First-principles data

BaTe (space group P6₃/mmc, hexagonal) (at 1.5 GPa) was studied in r2SCAN+D4, where its lowest optical phonon at the zone centre (negative if imaginary) equals 62.85 cm⁻¹, its mean electronic relative permittivity equals 5.446, its long-wavelength refractive index (mean over directions) equals 2.334 and its birefringence (extraordinary less ordinary index) equals 0.030. When BaTe (Fm-3m) at ambient pressure is measured, the refractive index is 2.44 (at 589 nm). When BaTe (rock-salt, Fm-3m) at ambient pressure is measured, the electronic permittivity is 5.3.
Within MS-B86bl, α-AuTi₃ (space group Pm3̄m, cubic) is found to have an energy of formation of -0.33 eV per atom.